First-principles data

amorphous In-Ga oxide (In:Ga = 2:1), In atom (bonded to 6 O at 2.12 to 2.63 Å), defect-free, quenched sample 3 / r²SCAN with semicore states (remark: such values missed their lab check, which had only other elements; a learned potential made the glass) / ¹¹⁵In nuclear quadrupole coupling constant (C_Q): -216 MHz
amorphous In-Ga-Zn oxide (In:Ga:Zn = 3:2:1), In atom (with a share of the trapped electrons; neighbours O at 2.15, 2.18 and 2.33 Å; nearest metal In at 3.02 Å; 4.11 Å from the defect) at an O vacancy holding one H (charge -1; as H on metal; the missing O was bonded to 1 In, 1 Ga and 2 Zn; nearest metals Ga at 1.8 Å, Zn at 2.1 Å, In at 2.4 Å, Zn at 2.7 Å and Ga at 3.2 Å) / r2SCAN meta-GGA (remark: such values missed their lab check, which had only other elements; a learned potential made the glass; it may ionize in a larger cell; metals trap two of the electrons, and in HSE06 such forms are almost never as stable as charge +1; the sign means little, as η is near 1) / ¹¹⁵In nuclear quadrupole coupling constant (C_Q): -223 MHz / η_Q: 0.97